At the DFT (r2SCAN) level, CuSc₂Si₂ in P4/mbm (on the lattice of Sc2AgSi2) shows a phonon contribution to the basal-plane electrical resistivity at room temperature of 46.92 μΩ·cm, a c-axis electron-phonon resistivity at room temperature of 51.86 μΩ·cm, an EPC constant λ of 0.598 and an electron mean free path at room temperature of 3.771 nm.
At the DFT (PBEsol) level, TiCd in P6̄m2 (on the lattice of MgTi) shows a phonon contribution to the basal-plane electrical resistivity at room temperature of 47.87 μΩ·cm, a c-axis electron-phonon resistivity at room temperature of 766.9 μΩ·cm, an EPC constant λ of 0.759 and an electron mean free path at room temperature of 4.468 nm.
At the DFT (r2SCAN) level, InAlAg₂ in R3m shows a phonon contribution to the basal-plane electrical resistivity at room temperature of 7.475 μΩ·cm, a c-axis electron-phonon resistivity at room temperature of 10.14 μΩ·cm, an EPC constant λ of 0.434 and an electron mean free path at room temperature of 13.10 nm.
According to DFT (PBEsol), IrLaGe in P4/nmm (remark: doubtful) has a phonon contribution to the basal-plane electrical resistivity at room temperature of 76.70 μΩ·cm, a c-axis electron-phonon resistivity at room temperature of 47.42 μΩ·cm, an EPC constant λ of 0.281 and an electron mean free path at room temperature of 8.832 nm.
At the DFT (r2SCAN) level, ZnNi4AlP in P4/mmm shows a phonon contribution to the basal-plane electrical resistivity at room temperature of 20.02 μΩ·cm, a c-axis electron-phonon resistivity at room temperature of 10.65 μΩ·cm, an EPC constant λ of 0.342 and an electron mean free path at room temperature of 8.075 nm.
According to DFT (PBEsol), Ti₆Si₂P in P6̄2m (on the lattice of Ti6Ga2P) has a phonon contribution to the basal-plane electrical resistivity at room temperature of 70.67 μΩ·cm, a c-axis electron-phonon resistivity at room temperature of 16.55 μΩ·cm, an EPC constant λ of 0.176 and an electron mean free path at room temperature of 8.431 nm.
According to DFT (r2SCAN), Nb4C2SiSn in P-6m2 has a phonon contribution to the basal-plane electrical resistivity at room temperature of 28.15 μΩ·cm, a c-axis electron-phonon resistivity at room temperature of 89.60 μΩ·cm, an EPC constant λ of 0.591 and an electron mean free path at room temperature of 4.853 nm.
At the DFT (r2SCAN) level, Ti2N in P-3m1 (on the lattice of Hf2N) (remark: doubtful: a control may not isolate what it is meant to, or may not be quite as described) shows a phonon contribution to the basal-plane electrical resistivity at room temperature of 89.69 μΩ·cm and a c-axis electron-phonon resistivity at room temperature of 66.74 μΩ·cm.
According to DFT (r2SCAN), Al₅Rh in I4/mcm has a phonon contribution to the basal-plane electrical resistivity at room temperature of 41.52 μΩ·cm, a c-axis electron-phonon resistivity at room temperature of 48.46 μΩ·cm, an EPC constant λ of 0.377 and an electron mean free path at room temperature of 6.658 nm.
At the DFT (r2SCAN) level, Sr2LaAl9 in R-3m (on the lattice of Ca2LaAl9) shows a phonon contribution to the basal-plane electrical resistivity at room temperature of 28.40 μΩ·cm, a c-axis electron-phonon resistivity at room temperature of 37.60 μΩ·cm, an EPC constant λ of 0.424 and an electron mean free path at room temperature of 7.351 nm.
According to DFT (r2SCAN), CuPt₂ in I4/mmm has a phonon contribution to the basal-plane electrical resistivity at room temperature of 10.05 μΩ·cm, a c-axis electron-phonon resistivity at room temperature of 12.08 μΩ·cm, an EPC constant λ of 0.390 and an electron mean free path at room temperature of 7.641 nm.
According to DFT (r2SCAN), Nb₂Ti₂C₃ in I4/mmm has a phonon contribution to the basal-plane electrical resistivity at room temperature of 27.75 μΩ·cm, a c-axis electron-phonon resistivity at room temperature of 46.77 μΩ·cm, an EPC constant λ of 0.531 and an electron mean free path at room temperature of 3.790 nm.
At the DFT (PBEsol) level, SnCuZr in P6̄m2 (remark: doubtful) shows a phonon contribution to the basal-plane electrical resistivity at room temperature of 122.8 μΩ·cm, a c-axis electron-phonon resistivity at room temperature of 80.12 μΩ·cm, an EPC constant λ of 0.378 and an electron mean free path at room temperature of 5.987 nm.
According to DFT (r2SCAN), TaW₂B₂ in P4/mbm has a phonon contribution to the basal-plane electrical resistivity at room temperature of 26.11 μΩ·cm, a c-axis electron-phonon resistivity at room temperature of 43.34 μΩ·cm, an EPC constant λ of 0.769 and an electron mean free path at room temperature of 3.951 nm.
According to DFT (r2SCAN), MoTaN₂ in P321 has a phonon contribution to the basal-plane electrical resistivity at room temperature of 170.7 μΩ·cm, a c-axis electron-phonon resistivity at room temperature of 109.8 μΩ·cm, an EPC constant λ of 0.957 and an electron mean free path at room temperature of 1.528 nm.
According to DFT (r2SCAN), Co₂CaBP in I4mm has a phonon contribution to the basal-plane electrical resistivity at room temperature of 19.09 μΩ·cm, a c-axis electron-phonon resistivity at room temperature of 13.83 μΩ·cm, an EPC constant λ of 0.178 and an electron mean free path at room temperature of 11.51 nm.
According to DFT (r2SCAN), NiCu2In in P4/mmm has a phonon contribution to the basal-plane electrical resistivity at room temperature of 7.202 μΩ·cm, a c-axis electron-phonon resistivity at room temperature of 9.696 μΩ·cm, an EPC constant λ of 0.263 and an electron mean free path at room temperature of 11.06 nm.
According to DFT (r2SCAN), Mo₂V in P3̄m1 has a phonon contribution to the basal-plane electrical resistivity at room temperature of 5.871 μΩ·cm, a c-axis electron-phonon resistivity at room temperature of 4.486 μΩ·cm, an EPC constant λ of 0.249 and an electron mean free path at room temperature of 15.43 nm.
At the DFT (r2SCAN) level, NbCo2B2 in I4/mmm shows a phonon contribution to the basal-plane electrical resistivity at room temperature of 20.28 μΩ·cm, a c-axis electron-phonon resistivity at room temperature of 7.971 μΩ·cm, an EPC constant λ of 0.379 and an electron mean free path at room temperature of 6.343 nm.
According to DFT (r2SCAN), Nb₃HfCN₃ in P3m1 has a phonon contribution to the basal-plane electrical resistivity at room temperature of 56.99 μΩ·cm, a c-axis electron-phonon resistivity at room temperature of 43.05 μΩ·cm, an EPC constant λ of 0.709 and an electron mean free path at room temperature of 3.271 nm.
According to DFT (r2SCAN), PdNbGe in P6₃mc (remark: doubtful) has a phonon contribution to the basal-plane electrical resistivity at room temperature of 238.0 μΩ·cm, a c-axis electron-phonon resistivity at room temperature of 98.78 μΩ·cm, an EPC constant λ of 1.051 and an electron mean free path at room temperature of 1.327 nm.
According to DFT (r2SCAN), PtCuTiMg in I4̄m2 (on the lattice of MgTiIrPt) has a phonon contribution to the basal-plane electrical resistivity at room temperature of 28.54 μΩ·cm, a c-axis electron-phonon resistivity at room temperature of 41.56 μΩ·cm, an EPC constant λ of 0.372 and an electron mean free path at room temperature of 4.398 nm.
At the DFT (r2SCAN) level, Ga₂Pd₄ZrSc in P6̄m2 shows a phonon contribution to the basal-plane electrical resistivity at room temperature of 26.19 μΩ·cm, a c-axis electron-phonon resistivity at room temperature of 63.70 μΩ·cm, an EPC constant λ of 0.569 and an electron mean free path at room temperature of 4.160 nm.
According to DFT (PBEsol), Al₂ZrHf₃ in P3̄m1 (on the lattice of Hf3NbAl2) has a phonon contribution to the basal-plane electrical resistivity at room temperature of 51.95 μΩ·cm, a c-axis electron-phonon resistivity at room temperature of 34.44 μΩ·cm, an EPC constant λ of 0.666 and an electron mean free path at room temperature of 2.798 nm.